Formula	Case	Theory	Remark	¹⁷O QCC (C_Q) [MHz]	ηQ
low-density amorphous InGaZnO4 (5.24 g/cm³)	O atom (neighbours In at 2.07 Å (which has 4 O), In at 2.16 Å (5 O), In at 2.18 Å (6 O); 3.63 Å from the defect) at an O vacancy holding two H (charge 0; as two H on metals; the missing O was bonded to 2 Ga and 2 Zn; nearest metals Ga at 1.8 Å, Zn at 2.1 Å, Ga at 2.7 Å, Zn at 2.7 Å and Zn at 3.6 Å)	LAK on r²SCAN geometries	such values missed their lab check; a learned potential made the glass; includes a lasting rearrangement of the glass	4.42	0.17